DFT results

Within MACE-MPA-0 (machine-learned potential), CaLaPdZn in F-43m is found to have a minimum optical phonon frequency ω_min at the Γ point (imaginary modes negative) of 42.44 cm-1.
NiZn2Si in I4/mmm was studied in DFT-HSE06, where its minimum optical phonon frequency ω_min at the Γ point (imaginary modes negative) equals 110.9 cm-1.
Within SevenNet-l3i5 (machine-learned potential), CeIrPt in Imma is found to have a minimum optical phonon frequency ω_min at the Γ point (imaginary modes negative) of 28.37 cm-1.
Nb5Zr in Cmmm was studied in SevenNet-0 (machine-learned potential), where its minimum optical phonon frequency ω_min at the Γ point (imaginary modes negative) equals 77.26 cm-1.
Within vdW-DF2, B20 CoSi in P213 is found to have a minimum optical phonon frequency ω_min at the Γ point (imaginary modes negative) of 144.9 cm-1.
Within DFT-PBEsol, ZrSrBaS4 in P21/m is found to have a minimum optical phonon frequency ω_min at the Γ point (imaginary modes negative) of -68.66 cm-1, a mean high-frequency relative permittivity of 5.240 and a long-wavelength refractive index n_∞ averaged over polarisation directions of 2.289.
Within DFT-PBEsol, Ga4N2PAs in Pm is found to have a minimum optical phonon frequency ω_min at the Γ point (imaginary modes negative) of 58.44 cm-1.
V2Se3 in R-3c was studied in PET-OMat-S (machine-learned potential) (remark: not the ground state), where its minimum optical phonon frequency ω_min at the Γ point (imaginary modes negative) equals -46.78 cm-1.